Calculated properties

- Li2YBiTe4 [P2/m], neutral Y vacancy, 32-atom cell, from the pure elements: PET-OMat-S (machine-learned potential) defect formation energy 5.90 eV
- orthorhombic MnCr₂TeO₈ [Cmmm], neutral Va_O center (next to 2 Cr and 1 Mn), supercell of 24 atoms: PBEsol+DMFT (remark: not the ground state) largest lasting moment of a d shell in the paramagnet 3.622 μB, largest instantaneous moment of a d shell 3.745 μB
- monoclinic BaLa₂SnO₆ [P2₁/c]: HSE06 volume 16.3 Å³/atom
- IrPt, (001) film, t ≈ 8 Å, outermost Ir atoms replaced with Rh: TM work function 5.35 eV
- triclinic Ge₂SbTe₄ [P1̄], Cl_Te center (5-fold site), sublattice concentration 1/20: r²SCAN (remark: doubtful: it includes the strain energy of another functional's geometry) substitution energy -1.14 eV
- hexagonal HfPdIn [P6̄2m]: PBEsol lowest optical phonon at the zone centre (negative if imaginary) 78.16 cm⁻¹
- MnP-type WP [Pnma], (010) surface, 9.7 Å film: rMS-RPBEl (remark: doubtful: it includes the strain energy of another functional's geometry) surface energy 2.08 J/m2
- tetragonal Nb₆VPd(100) slab [I4/mmm], film thickness 6.9 Å: r²SCAN calculated band gap 0.00 eV
- L10 NiFe [P4/mmm], W substituting for Fe, 1 in 16: PBEsol substitution energy 0.14 eV
- FeP4 [C2221], (110) surface, 8.9 Å film: HISS (remark: doubtful: it includes the strain energy of another functional's geometry) surface energy 1.48 J/m2
- Ca10N4Se3S [P1]: SevenNet-0 (machine-learned potential) energy of formation -1.32 eV/atom
- trigonal TiV₃C₂P₂ [P3m1]: r²SCAN density of states within about 0.4 eV of the Fermi level 0.378 states/eV per atom
- trigonal Pt₅Se₆Te₄ [P3m1], S_Se center (site 4 of 6), sublattice concentration 1/18: PET-OMAD-S (machine-learned potential) (remark: doubtful: it includes the strain energy of another functional's geometry) substitution energy 0.10 eV
- tetragonal ScHfCu(110) slab [I4mm], film thickness 6.7 Å: PBEsol surface energy 1.54 J/m2
- tetragonal Zn₂GeTe₄ [I4̄2m]: PBEsol bulk modulus 32 GPa
- monoclinic BeZn₅S₃Se₃ [Cm], As_S center (site 2 of 3), sublattice concentration 1/9: r2SCANh calculated widest gap near the Fermi level 2.117 eV, net spin moment of the cell 1 μB, largest spin moment on one atom 0.272 μB